Simulation summary

We ran MVS on Ta_Mg (site 2 of 2) in beta-MoMgO4 (site fraction 1/4) (remark: doubtful: the moment doesn't fit the electron count, so bands are partly filled on this k-mesh) and found that its M_tot per cell is 2.06 Bohr magnetons and its maximum spin magnetic moment on a single atom is 0.751 Bohr magnetons.

When Hg2Cd6PS7 (space group #35) (middle one of the dopant pairs) is calculated with r2SCAN+D3(BJ)-ATM (remark: doubtful: the moment doesn't fit the electron count, so bands are partly filled on this k-mesh), the M_tot per cell is 0.741 Bohr magnetons and the maximum spin magnetic moment on a single atom is 0.163 Bohr magnetons.

When Te substituting for Ge in half-Heusler TiPtGe (space group F-43m) (25% Te) is calculated with DFT-LDA (remark: doubtful: the moment doesn't fit the electron count, so bands are partly filled on this k-mesh), the M_tot per cell is 1.343 Bohr magnetons and the maximum spin magnetic moment on a single atom is 0.317 Bohr magnetons.

When Ti_Cu in chalcostibite CuSbS2 (x_Ti = 25%) is calculated with r²SCAN (remark: doubtful), the M_tot per cell is 0.425 Bohr magnetons and the maximum spin magnetic moment on a single atom is 0.300 Bohr magnetons.